{"compound": "layered hexagonal ZnO, held flat, with Hf substituted on 2.08% of cation sites and 2.08% of cation sites left vacant for charge compensation", "system": "fully relaxed Zn46HfO48 supercell, one special quasi-random structure", "method": "r2SCAN+rVV10", "effective coordination number of Zn": 4.3, "mean bond length of Zn [Å]": 2.014, "effective coordination number of Hf": 4.9, "mean bond length of Hf [Å]": 2.009, "effective coordination number of O": 4.2, "mean bond length of O [Å]": 2.014}
{"compound": "HfO2(-111) (monoclinic, fluorinated, F coverage 18.3 nm⁻²)", "system": "surface Hf atom (bonded to 3 O and 4 F, and to F of the adsorbate; 2.1 Å below the adsorbate-free surface's top heavy atom) beside intact adsorbed HF, coverage 0.76 × 10¹⁴ cm⁻²", "method": "PBEsol ΔSCF on r2SCAN+rVV10 geometries", "remark": "its lab check passed, but had no case like this; the surface is metastable, as it has a lower form; its calibration, in a metal, may not carry over; a bond of the surface opens; less sure for a transition metal in a compound", "core-level Hf 4f7/2 binding energy (from the vacuum level of the adsorbate-free surface, calibrated to one measured line) [eV]": 24.35}
{"compound": "Pt", "space_group": "Fm-3m, No. 225", "system": "Cr_Pt at the 60° 1/2⟨110⟩ dislocation, Burgers vector b = 1/2⟨110⟩, ξ = ⟨110⟩, glide on (111), linear defect density of 1 per 8.3 Å", "method": "r2SCAN on PBEsol geometries", "remark": "this method missed its lab check in other metals", "binding energy to the dislocation (positive if they attract) [eV]": 0.00}
{"compound": "hydroxylated (0001) surface of α-Al2O3 at a bridging OH coverage of 15.3 nm⁻²", "system": "band of the O-H stretch of hydrogen-bonded OH bonded to two Al (one mode per cell) at the reacting site after the step O-H* + SiH3(NSi2H6) → O-SiH3* + disilazane, 1.4 nm² surface cell", "method": "r2SCAN+rVV10", "remark": "the product may have lower forms", "mean length of the stretching bonds [Å]": 0.960, "Cartesian force constant between the bond's two atoms (along the bond) [eV/Å²]": 48.7, "hydrogen-bond length from H to H [Å]": 1.77}
{"compound": "Co", "space_group": "Fm-3m, No. 225", "system": "In solute atom at the (111) surface, surface: vicinal (332) (unreconstructed), step: B (close-packed, triangular microfacet), terrace width: 11.3 Å, coverage: 1 In/7.3 Å of step, configuration: step-attached adatom", "method": "r2SCAN+rVV10 on rescaled PBEsol geometries", "magnetic moment of In [μB]": 0.1}
{"compound": "dissociation of adsorbed SiH2Cl2 into adsorbed SiHCl2 and adsorbed H on Ni-terminated δ-Ni2Si(100), axes ordered b < a < c, at a CO precoverage of 5.7 nm⁻²", "system": "supercell area of 1.05 nm²", "method": "optB88-vdW//rev-vdW-DF2", "remark": "the same calculation in rev-vdW-DF2 missed its lab check on clean surfaces' barriers; the layer rearranges into a higher form than its reference, and a lower one may exist; an adsorbed state may be short-lived", "activation barrier from the adsorbed reactant [eV]": 0.05}
{"compound": "the transition state for diffusion of F into the Si-terminated TaSi2(10-12) surface", "system": "the most weakly bound atom of an adsorbed layer of 4.9 F atoms/nm² (5 per cell), with the others left on the surface, between its most stable site on the surface and that up to 2.15 Å deep", "method": "rev-vdW-DF2", "largest displacement of a host atom (in the cell, from all its F atoms together) [Å]": 1.28, "strain energy of the host lattice (in the cell, from all its F atoms together) [eV]": 2.78}
{"compound": "tetragonal P4mm PbTiO3(001) ferroelectric capacitor with Ag(001) electrodes under short-circuit boundary conditions", "system": "16 cation layers, TiO2 below, PbO above, fcc Ag lattice-matched to the film, abrupt interfaces, monodomain, polarization oriented toward the top interface", "method": "PBEsol on r2SCAN+rVV10 geometries", "remark": "the same calculation in HSE06 missed its lab check; the electrode is strained by up to 5.0%; sensitive to the k-mesh; a band edge is near the Fermi level in r2SCAN+rVV10, so carriers may spill into the film", "electron barrier (interface that the polarization points away from) [eV]": 0.95, "electron barrier (interface that the polarization points toward) [eV]": 0.10, "hole barrier (interface that the polarization points away from) [eV]": 0.71, "hole barrier (interface that the polarization points toward) [eV]": 1.55}